Calculations on β-cristobalite SiO2 in I-42d with mBJ yield a median of the optical transition energies of 17.50 eV. With HSE06+D3(BJ), we obtain for ordered Sn0.25Si0.75STe in P1 a median of the optical transition energies of 5.874 eV.